DFT results

formula & method & result \\
\hline
hexagonal NiAs(10-10) on tetragonal V8N(100) & r2SCAN+rVV10 & work of separation (WoS) 3.95 J m⁻²; minimum interfacial distance 2.41 Å; work function of the film minus that of the substrate 0.21 eV \\
tetragonal BaSe3(001) on bixbyite Lu2O3(100) & r2SCAN+rVV10 & work of separation (WoS) 0.98 J m⁻²; minimum interfacial distance 1.82 Å; interfacial dipole energy 0.65 eV \\